Calculated properties

rhombohedral GaGe₃Ni₃ (R3̄); r2SCAN; n(Ge 4s) per atom summed over filled states: 1.4; band center ε_4s − EF of occupied Ge states: -9.39 eV; n(Ge 4p) per atom summed over filled states: 2.8; band center ε_4p − EF of occupied Ge states: -4.53 eV
hexagonal N₂Ti₃Zn (P6₃/mmc); r2SCAN; λ at the reflectance dip: 630 nm; reflectance at the dip: 53 %
cubic Ca₂H₆Ni (Fm3̄m); r2SCAN; formation energy: -0.5 eV/atom
tetragonal AcLiOTe (P4/nmm); r2SCAN shifted to the HSE06 gap; ordinary index no at 589 nm (E ⊥ c): 2.46; refractive index n in the crystallographic c direction at λ = 589 nm: 2.40